formula  symmetry  functional  largest long-lived d-shell local moment in the paramagnetic state [Bohr magnetons]  maximum instantaneous local moment of a d shell [Bohr magnetons]  quasiparticle mass renormalisation
Sc2RuPt  P4/mmm  PBEsol+DMFT  0.000  1.420  1.015